formula  space group  system  functional  result
HgRbF4  I4_1/amd, no. 141  transition: Néel  r2SCAN fit to orders, mean field  mean-field Néel temperature by the fit to orders 163 K
Ba2BC3N3  Cm, no. 8  compare: mixture  PBE  volume in PBE 18.99 Å³ per atom; formation energy in PBE -0.332 eV per atom
CmPtAl  Pnma  -  PBE  formation energy -1.0 eV/atom
CoScAs  Pnma, no. 62  -  r2SCAN  volume 15 Å³/atom